Computed values

At the DFT (PBEsol) level, Gd4BiSbO4 (P4/mmm) shows an elastic constant C13 of 37.81 GPa, an elastic constant C33 of 110.0 GPa, an elastic constant C44 of 26.13 GPa, a largest spin moment on one atom of 6.831 μB, a Poisson's ratio (Hill average) of 0.286 and a longitudinal speed of sound in a polycrystal of 3.764 km/s.